First-principles data

The point defect I_Cl in chlorargyrite (AgCl) (1 out of 16) was studied in GGA-PBE, where its energy of substitution equals 0.4 eV. A sheet of 14H-CdI2 (space group P3m1) (1 layer) was studied in PBE+D3(BJ), where its ionisation energy equals 6.3 eV. Within SevenNet-l3i5 (machine-learned potential), In5N4As (space group Imm2) is found to have a formation energy of 0.1 eV per atom. Within PBE+D4, GaN(10-10) (slab thickness = 8.3 Å) is found to have an ionisation energy of 5.6 eV. Experimentally, GaN (P63mc) has an ionisation energy of 7.5 eV (p-type; sum of electron affinity and band gap). ZrS2 (space group P6_3/mmc) was studied in PBE+D3(BJ) (remark: doubtful), where its average DOS within approximately ±0.2 eV of the Fermi level equals 0.180 states/eV per atom. TaNbC2 (space group P4/mmm) was studied in GGA-PBEsol, where its frequency of the lowest Γ-point optical mode (negative values denote imaginary frequencies) equals 183.7 cm⁻¹. Within GGA-PBE, Cd substituting for In in Au3AgIn (space group P3m1) (1 in 6) is found to have an energy of substitution of 0.2 eV. YScAlN3(11-20) (space group P3m1) (slab thickness = 7.9 Å) was studied in GGA-PBEsol (remark: doubtful: it includes the strain energy of another functional's geometry), where its surface energy per unit area equals 2.3 J/m². Within MACE-MPA-0 (machine-learned potential), InGa2AlP4(0 1 0) (space group Cm) (slab thickness = 5.9 Å) is found to have a surface energy per unit area of 0.7 J/m². GaBBi2 (space group P3m1) was studied in GGA-PBEsol, where its average DOS within approximately ±0.4 eV of the Fermi level equals 0.243 states/eV per atom. Within WC, ZrN (space group P6_3/mmc) is found to have an average DOS within approximately ±0.4 eV of the Fermi level of 0.299 states/eV per atom. Within GGA-PBE, trigonal Ti2C(11-20) (space group R-3m) (slab thickness = 6.2 Å) is found to have a surface energy per unit area of 2.9 J/m².